Calculated properties

At the the study of adsorption in HSE06 (starting from r2SCAN's structures) level, Bi2Pd3Se2 (0 0 1) (space group C2/m, No. 12) shows an adsorption energy of OH by HSE06 of 0.65 eV, an adsorption energy of O by HSE06 of 1.96 eV and an adsorption energy of O less that of OH by HSE06 of 1.31 eV.
At the the study of adsorption in HSE06 (starting from r2SCAN's structures) level, GaFe2LaCa2O8 (0 1 0) (space group Pmc21, No. 26) (slab: large) shows an adsorption energy of OH by HSE06 of 0.41 eV.